Ag2CdGeTe4 (I-4); AMSET without the carriers' screening of phonons (r2SCAN's bands fitted to HSE06's, with spin-orbit coupling); AMSET-predicted Seebeck coefficient α at n$_{h}$ = 10¹⁹ cm⁻³ and T = 600 K 369 μV K⁻¹; intrinsic hole–polar-phonon scattering rate at 600 K 53.4 per ps; relative contribution of polar optical phonons to hole scattering in the pure crystal at 600 K 87 %; AMSET-predicted p-type electrical conductivity at a carrier density of 10¹⁹ cm⁻³ and T = 600 K 66 S/cm